compound	theory	maximum local magnetic moment [μ_B]	magnetization [T]	unsigned degree of spin polarisation at E_F [%]	magnetic energy difference ΔE = E_other − E_FM (lowest-energy other order) [meV per magnetic atom]
L10 CuNi	r2SCAN meta-GGA	0.37	0.19	57	7
cubic Laves phase Rh₂Sr	r2SCAN+rVV10	0.29	0.11	35	9